According to DFT (LDA), the InSe₃Y (100) surface in #11 (13.9 Å thick) (remark: doubtful: it includes the strain energy of another functional's geometry) has a surface energy of 0.25 J/m². At the WC level, Cd substituting for Mo in Mo3Al2C in P4132 (1 in 12) (remark: doubtful: it includes the strain energy of another functional's geometry) shows a substitution energy of 2.01 eV. At the DFT (LDA) level, a neutral vacancy on the O sublattice (2-fold site) in clinopyroxene Ge₂InNaO₆ (calculated in a cell of 40 atoms) shows a calculated widest gap near the Fermi level of 2.560 eV and a calculated gap between filled and empty levels of 2.560 eV. At the hybrid DFT (HSE06) level, the CTi₄ (101̄1) surface in #166 (10.3 Å thick) (remark: doubtful: it includes the strain energy of another functional's geometry) shows a surface energy of 2.26 J/m².